We ran r2SCAN+rVV10 on the reaction O-Mn(iPr-amd)* + N2H4 → O-Mn(NHNH2)* + HiPr-amd (co-reactant's ligand exchange; following O-H* + Mn(iPr-amd)2 → O-Mn(iPr-amd)* + HiPr-amd; the grafted Mn is bonded to one O and one OH of the surface; iPr-amd = N,N'-diisopropylacetamidinato) on α-cristobalite SiO2(101) with single silanols (one OH per surface Si) at 4.9 per nm² (surface cell area 1.63 nm²) and found that its Bader atomic charge Q(Mn) of the reacting atom in the transition-state structure is 1.45 e and its Bader atomic charge Q(H) of the reacting atom in the transition-state structure is 0.51 e.